DFT results

| crystal | symmetry | method | result |
|---|---|---|---|
| Tl2SeBr2Cl4 | I4/mmm | r2SCAN+rVV10 | chlorine 3p occupation number per atom 5.3; Cl 3p-band center vs. VBM (occupied states) -1.92 eV |
| MgV2O10P2 | P21/c | r2SCAN+U | vanadium 3d occupation number per atom 3.0; V 3d-band center vs. VBM (occupied states) -3.46 eV; phosphorus 3p occupation number per atom 1.0; P 3p-band center vs. VBM (occupied states) -6.33 eV; oxygen 2p occupation number per atom 5.0; O 2p-band center vs. VBM (occupied states) -4.00 eV |